Calculated properties

Compound, System, Theory, Bond length B-N (at the defect) [Å]
cubic BN, "B_{i} center, 0 charge state, C_2v configuration", PBEsol at r²SCAN's lattice, 1.283